DFT results

We ran MS-B86bl on TaRuPd4 [F-43m] (on the lattice of TaRuNi4) and found that its D(E) averaged from about 0.2 eV below to about 0.2 eV above E$_F$ is 0.762 states/eV per atom.